Formula; Space group; System; Theory; Nearest-neighbor Er-P distance (charge state 0) [Å]; Δr(Er) from the lattice site, q = 0 [Å]
InAl3P4; P-43m; Er on In's site, an ordered alloy; r²SCAN; 2.63; 0.02